Calculated properties

With DFT-r2SCAN, we obtain for wurtzite AlN with Sc on 16.7% of the cation sites (stress-free, one quasi-random Al40Sc8N48 cell) (remark: the same calculation in r2SCAN+rVV10 missed its lab check) an ε_∞,⊥ of 4.58 and an ion-clamped dielectric constant parallel to c of 4.79. Calculations on Sc-doped wurtzite GaN with Sc on 33.3% of cation sites ((0001) film at +2% biaxial strain, one quasi-random Ga32Sc16N48 cell) with DFT-r2SCAN (remark: the same calculation in r2SCAN+rVV10 missed its lab check) yield an ε_∞,⊥ of 5.84 and an ion-clamped dielectric constant parallel to c of 5.99. With DFT-HSE06, we obtain for wurtzite Al0.67Sc0.33N with Ti on 4.17% of the cation sites and C on 4.17% of the anion sites (stress-free, one quasi-random Al30Sc16Ti2C2N46 cell) (remark: the same calculation in r2SCAN+rVV10 missed its lab check) an ε_∞,⊥ of 5.00 and an ion-clamped dielectric constant parallel to c of 5.23. With DFT-r2SCAN, we obtain for La-doped wurtzite Al0.83Sc0.17N with La on 16.7% of cation sites (stress-free, one quasi-random Al32Sc8La8N48 cell) (remark: the same calculation in r2SCAN+rVV10 missed its lab check) an ε_∞,⊥ of 5.52 and an ion-clamped dielectric constant parallel to c of 5.59. Calculations on Sc-doped wurtzite AlN with Sc on 8.33% of cation sites ((0001) film at 0% biaxial strain, one quasi-random Al44Sc4N48 cell) with DFT-r2SCAN (remark: the same calculation in r2SCAN+rVV10 missed its lab check) yield an ε_∞,⊥ of 4.38 and an ion-clamped dielectric constant parallel to c of 4.58. With DFT (LDA), we obtain for (Mg, Zr)-codoped w-AlN with Mg on 4.17% and Zr on 4.17% of cation sites (stress-free, one quasi-random Al44Mg2Zr2N48 cell) (remark: the same calculation in r2SCAN+rVV10 missed its lab check) an ε_∞,⊥ of 4.65 and an ion-clamped dielectric constant parallel to c of 4.90. With DFT-HSE06, we obtain for wurtzite ZnO with Ca on 8.33% of the cation sites (stress-free, one quasi-random Zn44Ca4O48 cell) (remark: the same calculation in r2SCAN+rVV10 missed its lab check) an ε_∞,⊥ of 3.65 and an ion-clamped dielectric constant parallel to c of 3.70. Calculations on wurtzite Al0.67Sc0.33N with Ca on 4.17% of the cation sites and Ti on 4.17% of the cation sites (stress-free, one quasi-random Al28Sc16Ti2Ca2N48 cell) with DFT (LDA) (remark: the same calculation in r2SCAN+rVV10 missed its lab check) yield an ε_∞,⊥ of 5.63 and an ion-clamped dielectric constant parallel to c of 5.97. With DFT-HSE06, we obtain for wurtzite Al0.67Sc0.33N with Ga on 16.7% of the cation sites (stress-free, one quasi-random Al24Sc16Ga8N48 cell) (remark: the same calculation in r2SCAN+rVV10 missed its lab check) an ε_∞,⊥ of 4.89 and an ion-clamped dielectric constant parallel to c of 5.10. Calculations on (Zn, Zr)-codoped w-AlN with Zn on 16.7% and Zr on 16.7% of cation sites ((0001) film at +1% biaxial strain, one quasi-random Al32Zn8Zr8N48 cell) with DFT-PBEsol (remark: the same calculation in r2SCAN+rVV10 missed its lab check) yield an ε_∞,⊥ of 5.76 and an ion-clamped dielectric constant parallel to c of 6.01. With DFT (LDA), we obtain for wurtzite GaN with Zn on 8.33% of the cation sites and Hf on 8.33% of the cation sites (stress-free, one quasi-random Ga40Zn4Hf4N48 cell) (remark: the same calculation in r2SCAN+rVV10 missed its lab check) an ε_∞,⊥ of 6.01 and an ion-clamped dielectric constant parallel to c of 6.26. Calculations on (Ca, Ge)-codoped w-AlN with Ca on 8.33% and Ge on 8.33% of cation sites (stress-free, one quasi-random Al40Ca4Ge4N48 cell) with r2SCAN+rVV10 (remark: this method missed its lab check) yield an ε_∞,⊥ of 4.45 and an ion-clamped dielectric constant parallel to c of 4.62.